Calculated properties

Calculations on cubic potassium manganese trichloride ((111) in-plane biaxial strain of -1%) with PBEsol+U yield a V/N of 25 Å³/atom.

Calculations on TaNbPd₄ in Cmmm ((001) in-plane biaxial strain of -1%) with HSE06 yield a V/N of 16 Å³/atom.